At the r2SCAN level, cubic Na6O9S2 (space group Fm-3m) shows a formation enthalpy of -1.87 eV per atom.